Simulation summary

[DFT (LDA)] antipolar orthorhombic HfO₂ (space group Pbca) in which niobium substitutes for 3.12% of the cations and nitrogen for 1.56% of the anions, cell and ions relaxed to zero stress, single Hf₃₁NbO₆₃N SQS cell (remark: not checked against measurements): minimum pseudocubic lattice parameter = 4.945 Å, median of the three pseudocubic lattice parameters = 4.998 Å, long-axis lattice parameter of the pseudocubic cell = 5.177 Å
[DFT-PBEsol] Y-doped antipolar orthorhombic Pbca ZrO₂ with 6.25% Y on the cation sites and 1.56% charge-compensating O vacancies on the O sites, coherent with the (001) plane of the polar phase at -3% biaxial strain, in its own most stable orientation, one SQS supercell (Zr₃₀Y₂O₆₃) (remark: not checked against measurements): minimum pseudocubic lattice parameter = 4.914 Å, median of the three pseudocubic lattice parameters = 5.107 Å, long-axis lattice parameter of the pseudocubic cell = 5.310 Å
[DFT-PBEsol] antipolar Pbca-ZrO₂ with 3.12% of the host cations replaced by lanthanum and 3.12% by niobium, cell and ions relaxed to zero stress, single Zr₃₀LaNbO₆₄ SQS cell (remark: not checked against measurements): minimum pseudocubic lattice parameter = 5.038 Å, median of the three pseudocubic lattice parameters = 5.086 Å, long-axis lattice parameter of the pseudocubic cell = 5.257 Å
[DFT (LDA)] Mg-doped antipolar orthorhombic Pbca ZrO₂ with 3.12% Mg on the cation sites and 1.56% charge-compensating O vacancies on the O sites, coherent with the (111) plane of the polar phase at -2% biaxial strain, in its own most stable orientation, one SQS supercell (Zr₃₁MgO₆₃) (remark: not checked against measurements): minimum pseudocubic lattice parameter = 4.961 Å, median of the three pseudocubic lattice parameters = 5.010 Å, long-axis lattice parameter of the pseudocubic cell = 5.166 Å
[DFT (LDA)] polar o-Hf₀.₅Zr₀.₅O₂ with 6.25% of the cations replaced by Ce, coherent with the (111) plane of the polar phase at -1% biaxial strain, in its own most stable orientation, one SQS supercell (Hf₁₅Zr₁₅Ce₂O₆₄) (remark: not checked against measurements): minimum pseudocubic lattice parameter = 5.013 Å, median of the three pseudocubic lattice parameters = 5.032 Å, long-axis lattice parameter of the pseudocubic cell = 5.186 Å
[DFT-PBEsol] tetragonal (P42/nmc) Hf₀.₅Zr₀.₅O₂:La with La at a cation-site fraction of 6.25% and compensating V_O at an O-site fraction of 1.56%, coherent with the (001) plane of the polar phase at -3% biaxial strain, in its own most stable orientation, one SQS supercell (Hf₁₅Zr₁₅La₂O₆₃) (remark: not checked against measurements; the tetragonal cell is distorted, and is tetragonal only on average): minimum pseudocubic lattice parameter = 4.908 Å, median of the three pseudocubic lattice parameters = 5.113 Å, long-axis lattice parameter of the pseudocubic cell = 5.268 Å
[hybrid DFT (HSE06)] Nd-doped monoclinic HfO₂ (P21/c) with Nd on 18.8% of cation sites and charge-compensating vacancies on 4.69% of O sites, cell and ions relaxed to zero stress, single Hf₂₆Nd₆O₆₁ SQS cell (remark: not checked against measurements): minimum pseudocubic lattice parameter = 5.222 Å, median of the three pseudocubic lattice parameters = 5.250 Å, long-axis lattice parameter of the pseudocubic cell = 5.353 Å
[DFT (LDA)] polar o-HfO₂ with 6.25% of the cations replaced by Ce, coherent with the (001) plane of the polar phase at -1% biaxial strain, in its own most stable orientation, one SQS supercell (Hf₃₀Ce₂O₆₄) (remark: not checked against measurements): minimum pseudocubic lattice parameter = 4.956 Å, median of the three pseudocubic lattice parameters = 5.063 Å, long-axis lattice parameter of the pseudocubic cell = 5.148 Å
[DFT (LDA)] monoclinic (P21/c) HfO2, clamped to the polar phase's (101) plane at 0% biaxial strain, in its own lowest orientation (remark: not checked against measurements; the monoclinic phase is strongly distorted): minimum pseudocubic lattice parameter = 4.977 Å, median of the three pseudocubic lattice parameters = 5.102 Å, long-axis lattice parameter of the pseudocubic cell = 5.434 Å
[DFT-PBEsol] tetragonal (P42/nmc) Hf₀.₅Zr₀.₅O₂:Sr with Sr at a cation-site fraction of 6.25% and compensating V_O at an O-site fraction of 3.12%, coherent with the (111) plane of the polar phase at +2% biaxial strain, in its own most stable orientation, one SQS supercell (Hf₁₅Zr₁₅Sr₂O₆₂) (remark: not checked against measurements; the tetragonal cell is distorted, and is tetragonal only on average): minimum pseudocubic lattice parameter = 5.109 Å, median of the three pseudocubic lattice parameters = 5.174 Å, long-axis lattice parameter of the pseudocubic cell = 5.178 Å
[DFT (LDA)] Hf₀.₅Zr₀.₅O₂:Sn (18.8 cat%) in the monoclinic P21/c phase, cell and ions relaxed to zero stress, single Hf₁₃Zr₁₃Sn₆O₆₄ SQS cell (remark: not checked against measurements): minimum pseudocubic lattice parameter = 5.072 Å, median of the three pseudocubic lattice parameters = 5.139 Å, long-axis lattice parameter of the pseudocubic cell = 5.254 Å
[DFT (r2SCAN)] gadolinium- and niobium-codoped HfO₂, space group Pbcn (No. 60), cation-site fractions 6.25% Gd and 6.25% Nb, cell and ions relaxed to zero stress, single Hf₂₈Gd₂Nb₂O₆₄ SQS cell (remark: not checked against measurements): minimum pseudocubic lattice parameter = 4.933 Å, median of the three pseudocubic lattice parameters = 5.228 Å, long-axis lattice parameter of the pseudocubic cell = 5.746 Å